- low-density a-InGaZnO4 model with ρ = 5.24 g·cm⁻³, O atom (bonded to 2 In and 1 Ga; 2.99 Å from the defect) at an O vacancy holding one H (charge +1; as H on metal; the missing O was bonded to 1 Ga and 2 Zn; nearest metals Ga at 1.6 Å, Zn at 2.0 Å, Zn at 2.1 Å, Zn at 3.4 Å and Ga at 3.6 Å): LAK on r2SCAN geometries (remark: such values missed their lab check; a learned potential made the glass) quadrupole coupling C_Q of ¹⁷O 4.41 MHz